Calculated properties

1. SrPt₂ZnGe (I4̄m2): HISS density of states within about 0.2 eV of the Fermi level 0.401 states/eV per atom
2. Ti₂Ni₂CuAl₅ (P4/mbm), (100)-oriented surface, 13.0 Å slab: PBEsol density of states within about 0.2 eV of the Fermi level 0.550 states/eV per atom
3. In₆GaBi₂ (C2/m), (100)-oriented surface, 9.2 Å slab: r2SCAN+D4+SOC density of states within about 0.2 eV of the Fermi level 0.481 states/eV per atom
4. Zr₂TiSnTe₈ (P2/m), sheet, 1-layer-thick film: r2SCAN+D3(BJ) density of states within about 0.2 eV of the Fermi level 0.247 states/eV per atom
5. SrLaNiO₄ (I4mm), (100)-oriented surface, 7.6 Å slab: r²SCAN density of states within about 0.2 eV of the Fermi level 0.117 states/eV per atom, spin polarisation near the Fermi level 92.50 %, largest spin moment on one atom 1.164 μB
6. Sr2IrGe (Amm2), (010) surface, 11.8 Å film: r2SCAN+SOC density of states within about 0.2 eV of the Fermi level 0.622 states/eV per atom
7. ZrRh5Al4 (P4/mmm), (101) surface, 8.7 Å film: HSE06 density of states within about 0.2 eV of the Fermi level 0.292 states/eV per atom
8. La₂Sc₄Ge₃O₂ (I4/mmm), (101)-oriented surface, 4.2 Å slab: r²SCAN density of states within about 0.2 eV of the Fermi level 0.799 states/eV per atom
9. MgLa₂ (P4/mmm), (110)-oriented surface, 7.9 Å slab: HSE06 density of states within about 0.2 eV of the Fermi level 1.055 states/eV per atom
10. Sc₅Ru₄Ga (P4/mmm), (101)-oriented surface, 9.4 Å slab: vdW-DF2 density of states within about 0.2 eV of the Fermi level 0.756 states/eV per atom
11. Sc₃Pt₂Ga₃ (P6̄2m), (101̄0)-oriented surface, 18.3 Å slab: HSE06 density of states within about 0.2 eV of the Fermi level 0.463 states/eV per atom
12. MnAu₃ (P6₃/mmc), (0001)-oriented surface, 11.7 Å slab: r²SCAN (remark: not the ground state) density of states within about 0.2 eV of the Fermi level 0.323 states/eV per atom, largest spin moment on one atom 4.534 μB
13. IrIn₂ (I4/mcm): r²SCAN density of states within about 0.2 eV of the Fermi level 0.461 states/eV per atom
14. Mn₂Fe₄Ni (R3̄m), (0001)-oriented surface, 13.9 Å slab: r²SCAN density of states within about 0.2 eV of the Fermi level 0.966 states/eV per atom, spin polarisation near the Fermi level -53.05 %, largest spin moment on one atom 2.987 μB
15. MgHfSb (P4/nmm), (001)-oriented surface, 22.0 Å slab: PBEsol+SOC density of states within about 0.2 eV of the Fermi level 0.326 states/eV per atom
16. Pd3In2Sb (Cmcm), (110) surface, 12.2 Å film: HSE06 density of states within about 0.2 eV of the Fermi level 0.364 states/eV per atom
17. ZrNbGa (P4/nmm), (100) surface, 5.7 Å film: PBEsol density of states within about 0.2 eV of the Fermi level 1.186 states/eV per atom
18. BaMn₂C₂ (I4/mmm), (100)-oriented surface, 8.9 Å slab: LDA density of states within about 0.2 eV of the Fermi level 0.853 states/eV per atom, spin polarisation near the Fermi level -30.56 %, largest spin moment on one atom 1.499 μB
19. Rh₂Sn (Pnma), (110)-oriented surface, 6.7 Å slab: HSE06 density of states within about 0.2 eV of the Fermi level 0.493 states/eV per atom
20. Y3Ge2Si2 (C2/m), (001) surface, 20.0 Å film: HSEsol density of states within about 0.2 eV of the Fermi level 0.355 states/eV per atom
21. SrRuAlO6 (P312): LDA density of states within about 0.2 eV of the Fermi level 0.529 states/eV per atom, spin polarisation near the Fermi level 11.36 %, largest spin moment on one atom 0.258 μB
22. Mo3CoNi2Si3 (Imm2), (100) surface, 7.4 Å film: r2SCAN+rVV10 density of states within about 0.2 eV of the Fermi level 0.704 states/eV per atom
23. Ti₃InS₆ (R3̄), (112̄0)-oriented surface, 11.6 Å slab: PBEsol density of states within about 0.2 eV of the Fermi level 0.352 states/eV per atom
24. YGe (I4₁/amd), (001)-oriented surface, 5.3 Å slab: MVS (remark: doubtful) density of states within about 0.2 eV of the Fermi level 0.552 states/eV per atom